First-principles data

At the r2SCAN meta-GGA level, S substituting for Al at the coincidence interface of IrAl(110) with Ta-terminated WC-type TaN(0001) (one solute atom per 1.14 nm², matched at 9:16 surface cells, rotated by 5.9°, TaN strained by -0.4% and -4.2%) (remark: not checked against measurements; an idealized interface, with no sites tried inside the TaN; the host has moments that may be an artifact; the conductor would break within itself first) shows an EFS^seg, bulk IrAl substitutional site to IrAl fracture surface (negative if bound) of -3.70 eV.